Simulation summary

Crystal & System & Theory & Remark & Net Ru growth per cycle (200 °C) [atoms/nm²] \\
\hline
thermal ALD of Ru on Ru(10-15) using Ru(acac)3 and HCOOH & doses: 10 Pa for 2 s then 100 Pa for 10 s, with 5 s purges, acac: acetylacetonate & a mean-field microkinetic model on optB88-vdW//rev-vdW-DF2 (worse than guessing on published processes) & this model missed its lab check; every site acts as a step edge in the model; the precursor already loosens a ligand as it lands; the model has no sink for the precursor's carbon, so any that stays limits growth; no growth of Ru; that may be false, as this functional puts deposition too far uphill & 0.0073 \\